DFT results

Q: What does r²SCAN+rVV10 give for polar o-HfO₂ (011) (bulk Pmn2_1, free-standing slab, 5 cation layers) (indexed on a 3.4 × 5.1 × 3.8 Å cell, with 1 HF taken up on each face per 43 Å² cell, faces named by its polarization as cut) (remark: not checked against measurements; the film left that phase as it relaxed, and what it became depends on the search)?
A: The excess stress per face along the cell's 6.81 Å edge (positive if tensile) is 4.35 N/m, the excess stress per face perpendicular to the cell's 6.81 Å edge (positive if tensile) is -1.72 N/m and the magnitude of the shear excess stress per face along the cell's 6.81 Å edge is 1.77 N/m.